Crystal & Space group & System & Method & Remark & Result \\
\hline
Ag4Cu3 & I4/mmm & - & DFT-r2SCAN & - & ΔH_f 0.08 eV per atom \\
Zr2CoGe2 & C2/m & at 10 GPa & DFT-r2SCAN & - & longest Co bond length in the first coordination shell 2.400 Å; volume change -5.578 % \\
MgGa2Se3Te & P1 & P1 order with 42% unlike pairs & DFT-PBEsol & - & electron band mass 0.17 m₀ \\
BaAl2HfO6 & R-3 & - & MACE-MPA-0+D3(BJ) (machine-learned potential) & - & min. optical phonon freq. at Γ (imag. as negative) 57.79 cm^-1 \\
Rb2Au6SnGe & R3m & - & DFT-r2SCAN & - & ρ 9.750 g/cm^3; average nearest-neighbor distance 2.764 Å; lattice parameter a 7.024 Å; lattice constant c 18.47 Å; avg. NN distance at the Ge site (6 neighbors) 2.580 Å \\
MnFe3 & R-3m & - & SCAN & doubtful: it includes the strain energy of another functional's geometry & ΔH_f 0.14 eV per atom \\
Cu2PbGeS2Se2 & C2 & - & MACE-MPA-0 (machine-learned potential) & without LO-TO splitting & maximum zone-center phonon frequency (no LO-TO splitting) 329 cm^-1 \\
AgBC4N4 & P-43m & +1.6% uniaxial strain along [001] & DFT (LDA) & - & calculated bandgap 4.28 eV \\
beta-MoSi2 & - & +0.8% biaxial strain in the (10-10) plane & DFT-HSE06 & - & calculated bandgap 0.56 eV \\
Y4Si3 & I-43d & at 1.5 GPa & DFT-r2SCAN & - & electronic DOS in a window of about ±0.4 eV centered on the Fermi energy 0.390 states/eV per atom \\
Cs2LiRhF6 & P-3m1 & -1% uniaxial strain along [11-20] & DFT-HSE06 & - & calculated minimum direct energy gap 4.801 eV \\
SrAuGe2 & Cmcm & -1% biaxial strain in the (001) plane & MACE-MPA-0 (machine-learned potential) & - & volume per atom 23.6 A^3/atom \\